Q: What does r2SCAN+U give for Ge3MoF9 (space group Cc)?
A: The n(F 2p) per atom summed over filled states is 5.6 and the occupied F 2p band center relative to the valence band maximum is -4.49 eV.